DFT results

Compound; Symmetry; Case; Functional; Remark; Result; observed
AsCaHg; P-1; -; N12; -; volume 24.9 Å³/atom; -
S₆SnTaZr; P3m1; under 2 GPa pressure; r2SCAN+D3(BJ); -; volume 20.6 Å³/atom; -
AgCdZn; P-6m2; -; PBEsol; -; elastic Debye temperature 231.2 K; -
Mg2SiO4; I-42d; at 1.5 GPa; r2SCAN+D3(BJ)-ATM; -; static dielectric constant 8.6; Mg2SiO4 (Pnma) at ambient pressure: static permittivity = 6 (ceramic, at 1 MHz, bulk density 2.8 g/cm3)
Ge₄N₈SiSn; R3m; -; r2SCAN; doubtful: two programs disagree under PBEsol; formation energy -0.10 eV/atom; -
AlBiInSb; Pmm2; (010) biaxial strain, ε = -0.8%; vdW-DF2; -; lowest optical phonon at the zone centre (negative if imaginary) 34.06 cm⁻¹; -
ClGdTe; P4/nmm; -; HSE06; -; computed band gap 0.86 eV; -
Ba₂O₉SrW₂; R-3m; +2.25% shear deformation between [1-100] and [0001]; SCAN0; -; computed band gap 5.12 eV; -
HfSe₅SnTeZr; Cm; -; PBEsol; doubtful: it includes the strain energy of another functional's geometry; energy of mixing from Hf2SnSe5Te and Zr2SnSe5Te in the Cm structure -0.913 meV/atom; -
IrMgNbNi; F-43m; -; LDA; -; formation energy -0.33 eV/atom; -
As₂ScTi₂Zr; I4mm; -; r2SCAN; -; volume 17.7 Å³/atom; -
As₅B₂In₃; R3m; -; LDA; -; volume 21.6 Å³/atom; -
AgPdSr₂; P4/mmm; -; PBEsol; -; "resistivity times mean free path, ρλ (mean over directions) 16.02 10⁻¹⁶ Ω m²; resistivity times mean free path, ρλ (in the basal plane) 15.26 10⁻¹⁶ Ω m²; resistivity times mean free path, ρλ (along c) 17.80 10⁻¹⁶ Ω m²; Poisson's ratio (Hill average) 0.295; longitudinal speed of sound in a polycrystal 3.237 km/s; transverse speed of sound in a polycrystal 1.746 km/s"; -
InPt₂W; P4/mmm; -; r2SCAN; -; "density of states within about 0.2 eV of the Fermi level 0.582 states/eV per atom; Drude plasma energy (mean over directions) 5.642 eV; Drude plasma energy (in the basal plane) 5.633 eV; Drude plasma energy (along c) 5.658 eV; resistivity times mean free path, ρλ (mean over directions) 10.86 10⁻¹⁶ Ω m²; resistivity times mean free path, ρλ (in the basal plane) 10.92 10⁻¹⁶ Ω m²"; -
Al₂Au₂S₃Se; C2; -; MACE-MPA-0+D3(BJ) (machine-learned potential); -; volume 21.1 Å³/atom; -
HfO2; P42/nmc; at 5 GPa; r2SCAN; -; "lattice constant a 3.540 Å; lattice constant c 5.114 Å; density 10.91 g/cm³; mean distance to the nearest neighbour 2.049 Å; shortest distance from Hf to its first shell of neighbours 2.049 Å; longest distance from Hf to its first shell of neighbours 2.049 Å"; HfO2 (phase not stated) at ambient pressure: density = 10.108 g/cm³ (X-ray diffraction)